When Li₁₄O₁₄Pb₃Rb₂ in Immm is calculated with r²SCAN shifted to the HSE06 gap, the onset of direct absorption at 1 per μm is 3.69 eV, the calculated onset above band gap is 0.27 eV, the onset of direct absorption at 10 per μm is 4.14 eV, the direct absorption at 589 nm is 0.00 per μm and the efficiency of an ideal solar cell 0.5 μm thick by direct absorption is 0.5 %.
When hexagonal Al₂O₄Sr in P6₃ is calculated with r²SCAN shifted to the HSE06 gap, the onset of direct absorption at 1 per μm is 6.49 eV, the calculated onset above band gap is 0.66 eV, the onset of direct absorption at 10 per μm is 7.18 eV, the direct absorption at 589 nm is 0.00 per μm and the efficiency of an ideal solar cell 0.5 μm thick by direct absorption is 0.0 %.
We ran r²SCAN+rVV10 shifted to the HSE06 gap on Cl₄GaHg₂Na in P1 and found that its onset of direct absorption at 1 per μm is 3.21 eV, its calculated onset above band gap is 0.35 eV, its onset of direct absorption at 10 per μm is 3.49 eV, its direct absorption at 589 nm is 0.00 per μm and its efficiency of an ideal solar cell 0.5 μm thick by direct absorption is 2.4 %.
We ran r²SCAN+U shifted to the HSE06 gap on clinopyroxene CrGe₂NaO₆ and found that its onset of direct absorption at 1 per μm is 4.70 eV, its calculated onset above band gap is 0.22 eV, its onset of direct absorption at 10 per μm is 6.32 eV, its direct absorption at 589 nm is 0.00 per μm and its efficiency of an ideal solar cell 0.5 μm thick by direct absorption is 0.0 %.